Calculated properties

[r²SCAN] amorphous InGaZnO₄ generated with a cooling rate of 270 K/ps, O atom (bonded to 1 Ga and 3 Zn; 3.77 Å from the defect) at an O vacancy holding one H (charge -1; as H on metal; the missing O was bonded to 2 In and 2 Ga; nearest metals Ga at 1.8 Å, Ga at 2.3 Å, In at 2.5 Å, Zn at 3.4 Å and In at 3.5 Å) (remark: not checked against measurements; a learned potential made the glass; the structure isn't a minimum in HSE06; it may ionize in a larger cell; metals trap two of the electrons, and in HSE06 such forms are almost never as stable as charge +1; includes a lasting rearrangement of the glass; without the cell's charged background, about 0.2 eV higher per unit of positive charge; with the core hole its sign may differ): ΔE_B(O 1s, initial state) with respect to the pristine-film O average = 0.10 eV, O 1s BE shift (initial state only, same atom, defective minus pristine) = -0.27 eV